Simulation summary

GGA-PBEsol predicts that neutral V_Mo in hafnium molybdenum nitride (HfMoN₂) (space group P-6m2) (36-atom cell) has a mean density of states in a window of roughly ±0.4 eV centred on EF of 0.458 states/eV per atom.
r2SCAN meta-GGA predicts that the (001) face of ruthenium cobalt silicide (RuCoSi₂) (space group P2₁) (13.7 Å film) has a mean density of states in a window of roughly ±0.2 eV centred on EF of 0.324 states/eV per atom, a degree of spin polarisation around EF of 18.82 % and a maximum site-projected spin moment of 0.939 Bohr magnetons.